Within r²SCAN, substitutional phosphorus on the selenium site (3-fold site) in BCuSe2 (C2/m) (1 of 16 replaced) is found to have a lattice parameter a of 10.22 angstrom, a length of lattice vector b of 7.121 angstrom, a lattice constant c of 4.038 angstrom, an average distance from the impurity site to its closest neighbour of 1.939 angstrom and a ΔV_atom/V_atom of -1.697 %.
TiCu3S4 (P-43m) was studied in GGA-PBEsol, where its lattice parameter a equals 5.369 angstrom.
VMo2Mn3 (P4/mmm) was studied in r²SCAN (remark: doubtful: the cells may be in different spin or electronic states, so their differences needn't come from the stated change), where its lattice parameter a equals 3.016 angstrom, its lattice constant c equals 9.224 angstrom, its volumetric mass density equals 8.069 g/cc, its average nearest-neighbor distance ⟨d_NN⟩ equals 2.620 angstrom and its average distance from Mo to its 8 nearest neighbors equals 2.644 angstrom.
Within r²SCAN, substitutional arsenic on the sulfur site in N2STh2 (P-3m1) (1 of 6 replaced) is found to have a lattice parameter a of 4.020 angstrom, a lattice constant c of 6.990 angstrom, an average distance from the dopant site to its 12 nearest neighbors of 3.293 angstrom and a ΔV_atom/V_atom of 0.675 %.
Within r²SCAN, Cu substituting for Ni in WCoNi2 (I4/mmm) (1 in 18) is found to have a lattice parameter a of 3.498 angstrom, a lattice constant c of 7.522 angstrom, an average distance from the dopant site to its 12 nearest neighbors of 2.547 angstrom and a ΔV_atom/V_atom of 0.269 %.
GaIn7S2Se6 (P1) was studied in r2SCAN+D3(BJ), where its lattice parameter a equals 3.949 angstrom, its length of lattice vector b equals 6.847 angstrom and its lattice constant c equals 17.09 angstrom.
Substitutional molybdenum on the iron site (site 2 of 5) in Fe5MnNi3Pd (P4mm) (with 20% molybdenum) was studied in r²SCAN, where its lattice parameter a equals 2.616 angstrom, its lattice constant c equals 18.21 angstrom, its average distance from the dopant site to its 12 nearest neighbors equals 2.638 angstrom and its ΔV_atom/V_atom equals 2.831 %.
Within r²SCAN, Ag2BiCs4P (Amm2) is found to have a lattice parameter a of 6.813 angstrom, a length of lattice vector b of 11.47 angstrom and a lattice constant c of 8.174 angstrom.
Zn substituting for In in Sc2InC (R-3m) (1 in 7) was studied in r²SCAN, where its lattice parameter a equals 3.343 angstrom, its lattice constant c equals 22.85 angstrom, its average distance from the dopant site to its 12 nearest neighbors equals 3.260 angstrom and its ΔV_atom/V_atom equals -0.955 %.
Substitutional cadmium on the indium site in BiIn2Mg (P4/mmm) (1 of 16 replaced) was studied in r²SCAN, where its lattice parameter a equals 4.408 angstrom, its lattice constant c equals 5.489 angstrom, its average distance from the dopant site to its 12 nearest neighbors equals 3.334 angstrom and its ΔV_atom/V_atom equals -0.414 %.
Substitutional selenium on the aluminum site in scandium aluminate perovskite (1 of 8 replaced) was studied in HSE, where its lattice parameter a equals 5.372 angstrom, its length of lattice vector b equals 7.178 angstrom, its lattice constant c equals 4.969 angstrom, its average distance from the dopant site to its 6 nearest neighbors equals 2.099 angstrom and its ΔV_atom/V_atom equals 3.558 %.
Substitutional beryllium on the magnesium site in antifluorite magnesium germanide (1 of 32 replaced) was studied in r²SCAN, where its lattice parameter a equals 6.341 angstrom, its average distance from the dopant site to its 4 nearest neighbors equals 2.627 angstrom and its ΔV_atom/V_atom equals -1.214 %.
tetradymite (Bi2Te2S) (R-3m) was studied in HSE06+D3, where its lattice parameter a equals 4.235 angstrom and its lattice constant c equals 30.36 angstrom. When it is measured, a = 4.238, c = 29.589 Å (tetradymite).
SnO2 (P1) was studied in GGA-PBEsol, where its lattice parameter a equals 5.746 angstrom, its length of lattice vector b equals 8.260 angstrom and its lattice constant c equals 8.286 angstrom.
Within r²SCAN, LaMg2Pd (Cmcm) is found to have a lattice parameter a of 4.356 angstrom, a length of lattice vector b of 10.48 angstrom, a lattice constant c of 8.338 angstrom, a volumetric mass density of 5.131 g/cc, an average nearest-neighbor distance ⟨d_NN⟩ of 2.848 angstrom and a shortest interatomic distance of 2.812 angstrom.
Within r²SCAN, substitutional vanadium on the cadmium site (next to 4 Te) in Cd2Mg2SeTe3 (R3m) (1 of 8 replaced) is found to have a lattice parameter a of 4.527 angstrom, a lattice constant c of 44.00 angstrom and a ΔV_atom/V_atom of -0.608 %.
Hf2O (P42/mnm) was studied in r²SCAN (remark: doubtful), where its lattice parameter a equals 5.330 angstrom.
Within GGA-PBEsol, substitutional indium on the silicon site in FeMnSi2 (Fm-3m) (1 of 16 replaced) is found to have a lattice parameter a of 5.548 angstrom, an average distance from the dopant site to its 8 nearest neighbors of 2.500 angstrom and a ΔV_atom/V_atom of 2.928 %.
Within r²SCAN, substitutional zirconium on the yttrium site in Ir4SrY (F-43m) (1 of 4 replaced) is found to have a lattice parameter a of 7.595 angstrom, an average distance from the dopant site to its 16 nearest neighbors of 3.133 angstrom and a ΔV_atom/V_atom of -0.717 %.
Within GGA-PBEsol, CsGdSe2 (R-3m) is found to have a lattice parameter a of 4.233 angstrom, a lattice constant c of 24.67 angstrom, a volumetric mass density of 5.832 g/cc, an average nearest-neighbor distance ⟨d_NN⟩ of 3.055 angstrom and an average distance from Cs to its 6 nearest neighbors of 3.542 angstrom.
Ag2Br4Cd (Fmm2) was studied in HSE, where its lattice parameter a equals 8.909 angstrom, its length of lattice vector b equals 8.904 angstrom, its lattice constant c equals 12.06 angstrom, its volumetric mass density equals 4.497 g/cc, its average nearest-neighbor distance ⟨d_NN⟩ equals 2.656 angstrom and its average distance from Cd to its 4 nearest neighbors equals 2.630 angstrom.
In3P2Sb (P3m1) was studied in r²SCAN, where its lattice parameter a equals 4.315 angstrom and its lattice constant c equals 21.39 angstrom.
AgLaMgSi2 (I-4m2) was studied in r²SCAN, where its lattice parameter a equals 4.312 angstrom, its lattice constant c equals 10.98 angstrom, its volumetric mass density equals 5.323 g/cc, its average nearest-neighbor distance ⟨d_NN⟩ equals 2.663 angstrom and its shortest interatomic distance equals 2.360 angstrom.
Within r²SCAN, substitutional molybdenum on the niobium site in MAX-phase niobium gallium carbide (1 of 16 replaced) is found to have a lattice parameter a of 3.137 angstrom, a lattice constant c of 13.49 angstrom, an average distance from the dopant site to its 3 nearest neighbors of 2.145 angstrom and a ΔV_atom/V_atom of -0.500 %.
Substitutional sulfur on the bromine site in a sheet of BrRhTe (1 of 12 replaced) was studied in HSE, where its lattice parameter a equals 3.736 angstrom, its length of lattice vector b equals 6.722 angstrom, its height difference Δz between the highest and lowest atoms equals 3.016 angstrom, its average distance from the dopant site to its 3 nearest neighbors equals 2.337 angstrom and its ΔA_atom/A_atom equals -0.258 %.
O6Ta2W (C2/m) was studied in r²SCAN, where its lattice parameter a equals 4.896 angstrom, its length of lattice vector b equals 8.898 angstrom, its lattice constant c equals 4.642 angstrom, its volumetric mass density equals 10.55 g/cc, its average nearest-neighbor distance ⟨d_NN⟩ equals 1.984 angstrom and its average distance from W to its 6 nearest neighbors equals 1.966 angstrom.
Within r²SCAN, substitutional germanium on the tin site in RhSn2 (I4/mcm) (1 of 16 replaced) is found to have a lattice parameter a of 6.403 angstrom, a lattice constant c of 5.697 angstrom, an average distance from the dopant site to its 15 nearest neighbors of 3.195 angstrom and a ΔV_atom/V_atom of -1.183 %.
Within r²SCAN, a sheet of Bi4Sb2S2Te7 is found to have a lattice parameter a of 4.273 angstrom, a length of lattice vector b of 22.31 angstrom and a height difference Δz between the highest and lowest atoms of 7.484 angstrom.
Substitutional bromine on the tellurium site in AuCu2GeTe4 (I-42m) (1 of 16 replaced) was studied in r²SCAN, where its lattice parameter a equals 6.079 angstrom, its lattice constant c equals 11.93 angstrom, its average distance from the dopant site to its 4 nearest neighbors equals 2.831 angstrom and its ΔV_atom/V_atom equals 0.508 %.
Within r²SCAN, substitutional iridium on the vanadium site in D022 Pt3V (I4/mmm) (with 20% iridium) is found to have a lattice parameter a of 3.872 angstrom, a lattice constant c of 7.896 angstrom, an average distance from the dopant site to its 12 nearest neighbors of 2.770 angstrom and a ΔV_atom/V_atom of 0.453 %.
Li substituting for Cu in L12 PdCu3 (Pm-3m) (4.17% Li) was studied in GGA-PBEsol, where its lattice parameter a equals 3.654 angstrom, its average distance from the dopant site to its 12 nearest neighbors equals 2.592 angstrom and its ΔV_atom/V_atom equals 0.029 %.
AlB2N3 (Pm) was studied in r²SCAN, where its lattice parameter a equals 4.815 angstrom, its length of lattice vector b equals 2.731 angstrom and its lattice constant c equals 6.693 angstrom.